compound & case & theory & remark & result \\
\hline
an O vacancy near the interface of amorphous SiO2 on amorphous InGaZnO4 (model 2) & 3.4 Å into the amorphous InGaZnO4 from interface 2, at a site bonded to 1 Ga + 1 In + 1 Zn & r²SCAN & one site in one model; a metastable level in HSE06; the glass itself may hold the carrier; includes a wider rearrangement of the stack; a lower structure may be missing; the same calculation in HSE06 missed its lab check & thermodynamic charge-state transition energy (+2/+1) measured from the valence band top of amorphous InGaZnO₄ 1.49 eV \\
O interstitial near the amorphous Al₂O₃/amorphous InGaZnO₄ interface & 0.8 Å into the amorphous InGaZnO4 from interface 1, bonded to 1 O at charge +2, bonded to 1 Al + 1 Ga + 1 Zn at charge -2 & HISS & one site in one model; a metastable level in HSE06; the glass itself may hold the carrier; includes a wider rearrangement of the stack; the defect moves or rebonds away from this site; not converged with the cell's size; the same calculation in HSE06 missed its lab check & thermodynamic charge-state transition energy (0/-1) measured from the valence band top of amorphous InGaZnO₄ 2.70 eV; thermodynamic charge-state transition energy (-1/-2) measured from the valence band top of amorphous InGaZnO₄ 0.99 eV \\